DFT results

Q: What does HSE06 give for the neutral point defect Nᵢ in Zn₂Mg₂Sr [I4/mmm] (25-atom cell, from the pure elements) (remark: doubtful: it includes the strain energy of another functional's geometry)?
A: The defect formation energy is -0.45 eV.

Task: estimate the HSE06 result for the neutral point defect V_Pt in Ga₆PtHf [R-3m] (32-atom cell, from the pure elements) (remark: doubtful: it includes the strain energy of another functional's geometry).
Answer: defect formation energy 2.47 eV

Task: estimate the optB88-vdW result for the neutral point defect V_Nb in Zn₃CuNb₂ [P6₃/mmc] (36-atom cell, from the pure elements) (remark: doubtful: it includes the strain energy of another functional's geometry).
Answer: defect formation energy 2.00 eV

Q: What does r2SCAN give for the neutral point defect V_Sn in Sn₂GaY₆ [P-62m] (27-atom cell, from the pure elements)?
A: The defect formation energy is 3.28 eV.

Task: estimate the r2SCAN result for a neutral Pt interstitial in SrPt3P [C2/m] (30-atom cell, from the pure elements).
Answer: defect formation energy 1.05 eV

Q: What does r2SCAN+SOC give for the neutral point defect V_Ta in Nb₂TaN₃ [P-3m1] (48-atom cell, from the pure elements) (remark: doubtful: it includes the strain energy of another functional's geometry)?
A: The defect formation energy is 1.64 eV.

Task: estimate the PBEsol result for the neutral point defect V_B in Ru₅Nb₃B₂ [P4/mbm] (40-atom cell, from the pure elements).
Answer: defect formation energy 1.88 eV

Task: estimate the r2SCAN result for the neutral point defect Ti_Ga in GaPdRhTi [I-4m2] (32-atom cell, from the pure elements).
Answer: defect formation energy 0.89 eV

Task: estimate the PBEsol result for a neutral Ge-on-As antisite in Hf6GeAs2 [P31m] (27-atom cell, from the pure elements).
Answer: defect formation energy 0.26 eV

Task: estimate the SG4 result for the neutral point defect V_Pd (site 2 of 4) in In₂Pd₉La [P4/mmm] (24-atom cell, from the pure elements) (remark: doubtful: it includes the strain energy of another functional's geometry).
Answer: defect formation energy 1.49 eV

Q: What does r2SCAN give for the neutral point defect V_Cs in ReCs₂FBr₅ [I4mm] (36-atom cell, from the pure elements) (remark: not the ground state)?
A: The defect formation energy is 4.71 eV.

Task: estimate the HSE06 result for the neutral point defect Pt_Sn in Pt₂GeSn [Pmmn] (32-atom cell, from the pure elements) (remark: doubtful: it includes the strain energy of another functional's geometry).
Answer: defect formation energy 1.53 eV

Task: estimate the PBEsol result for the neutral point defect Ca_Zn in Zn₂Cu₂Ca₃P₄ [P-3m1] (44-atom cell, from the pure elements).
Answer: defect formation energy -0.05 eV

Q: What does SCAN+rVV10 give for the neutral point defect V_Cu (site 3 of 3) in Cu₃Ni [C2/m] (32-atom cell, Cu-rich) (remark: doubtful: it includes the strain energy of another functional's geometry)?
A: The defect formation energy is 1.59 eV.

Task: estimate the SevenNet-0 (machine-learned potential) result for the neutral point defect V_Gd in gadolinium fluorosulfide [P4/nmm] (24-atom cell, from the pure elements).
Answer: defect formation energy 8.74 eV

Task: estimate the PET-OMat-S (machine-learned potential) result for the neutral point defect Heᵢ in Ag₃SbSe₃ [R-3] (28-atom cell, from the pure elements).
Answer: defect formation energy 0.13 eV